Simulation summary

Q: What does r2SCAN meta-GGA give for diiron silicide (P-3m1, no. 164) (remark: doubtful)?
A: The density of states within about 0.4 eV of the Fermi energy is 0.417 states/eV per atom, the spin polarization P close to the Fermi level is 34.64 % and the highest spin magnetic moment among all atomic sites is 2.804 μ_B.

Task: estimate the HISS result for a neutral Zn-on-Ir antisite defect (next to 12 Ir) in Ir7Zn (Fm-3m, no. 225) (32 atoms/cell).
Answer: density of states within about 0.4 eV of the Fermi energy 0.455 states/eV per atom

Q: What does HISS give for Nb substituting for Hf (8-fold site) in Hf5Ge3 (P63/mcm) (1 in 20)?
A: The density of states within about 0.4 eV of the Fermi energy is 0.361 states/eV per atom.

Task: estimate the HSE06 hybrid DFT result for the (10-10) surface of HfPdNiAl (P-3m1) (10.8 Å film) (remark: doubtful: it includes the strain energy of another functional's geometry).
Answer: E_surf 2.34 J m-2

Q: What does r2SCAN meta-GGA give for a Cl-on-S substitution (site 2 of 2) in Y6SbP2S3 (P-1, no. 2) (site fraction 1/9)?
A: The density of states within about 0.4 eV of the Fermi energy is 0.325 states/eV per atom.

Task: estimate the HSE12 result for Al5P2As2Sb (R3m, no. 160).
Answer: average electron effective mass 0.32 m₀

Q: What does MACE-MPA-0 (machine-learned potential) give for a Ga-on-Sn substitution in NiAs-type SnCu (P63/mmc, no. 194) (site fraction 1/16)?
A: The substitution energy is 0.09 eV.

Task: estimate the DFT-LDA result for the KNaRu2O6 (0 0 1) surface (C2/c, no. 15) (film thickness 13.7 Å) (remark: not the ground state).
Answer: EA 4.29 eV

Q: What does HSE06 hybrid DFT give for a (101) film of VMo4Si3 (about 11 Å thick (on the ordered crystal's own axes))?
A: The E_vac − E_F is 4.32 eV.

Task: estimate the SevenNet-l3i5 (machine-learned potential) result for Sc4BBi2 (I4/mmm, no. 139).
Answer: E_form -0.67 eV/atom

Task: estimate the HISS result for a neutral Nb-site vacancy (site 3 of 3) in Nb3MoS7Se (R3m, no. 160) (36 atoms/cell).
Answer: density of states within about 0.4 eV of the Fermi energy 0.398 states/eV per atom

Q: What does DFT (PBEsol) give for the CaAuZn2 (0 1 0) surface (Cmcm, no. 63) (film thickness 9.9 Å)?
A: The computed energy gap is 0.00 eV.

Q: What does HSE06 hybrid DFT give for the (110) surface of CaMgAu2 (P4/mmm) (9.7 Å film) (remark: doubtful)?
A: The density of states within about 0.2 eV of the Fermi energy is 0.298 states/eV per atom.

Task: estimate the BEEF-vdW result for a neutral Ti-on-W antisite in W2TiMoTe8 (P-6m2) (36-atom cell).
Answer: density of states within about 0.4 eV of the Fermi energy 0.434 states/eV per atom

Q: What does rVV10 give for a Nb-on-Hf substitution (site 1 of 2) in HfSnS4 (P3m1, no. 156) (site fraction 1/6) (remark: doubtful: the moment doesn't fit the electron count, so bands are partly filled on this k-mesh)?
A: The computed max. energy gap near E_F is 0.621 eV and the computed HOMO-LUMO gap is 0.000 eV.

Task: estimate the DFT-LDA result for the SnGe2Se2Te (1 0 0) surface (Cmc21, no. 36) (film thickness 8.7 Å) (remark: doubtful: it includes the strain energy of another functional's geometry).
Answer: E_surf 0.21 J m-2